Calculated properties

When Fe3Cu2 in R-3m is calculated with EAM (force field) (remark: not the ground state), the bulk modulus is 122 GPa. We ran MACE-MPA-0 (machine-learned potential) on Ba4TeSI2 in P-1, no. 2 and found that its bulk modulus is 28 GPa.